Computed values

M06-SX run on RhIn2 (space group Fm-3m) (remark: doubtful: it includes the strain energy of another functional's geometry) finished: ΔE (vs. I4/mcm phase) = 119.6 meV per atom